[rev-vdW-DF2] pristine (110) surface of rutile SnO₂, ordered monolayer of the sulfonic acid C12H26O3S (R-SO3H → RSO3* + H*, R = dodecyl, H* on a surface anion), packing density 4.66 molecules/nm², 2 per supercell (remark: this kind of calculation missed its lab check; sensitive to the slab's thickness; such changes were mostly too negative; not every molecule is bonded to the surface): change in work function on coating (the step in the vacuum level, with no band bending) = -1.26 eV
[LAK on r2SCAN geometries] non-crystalline In-Zn oxide of metal composition In:Zn = 5:1, O atom (of a hydroxyl; neighbours In at 2.10 Å (which has 5 O), In at 2.23 Å (5 O), In at 2.36 Å (6 O); H at 1.018 Å; 1.02 Å from the defect) at an O vacancy holding two H (charge +2; as one H on metal and a hydroxyl; the missing O was bonded to 2 In and 1 Zn; nearest metals Zn at 1.9 Å, In at 2.3 Å, In at 2.5 Å, Zn at 2.7 Å and In at 3.4 Å) (remark: such values missed their lab check; a learned potential made the glass; the sign means little, as η is near 1): quadrupole coupling C_Q of ¹⁷O = -3.80 MHz, field-gradient asymmetry η = 0.80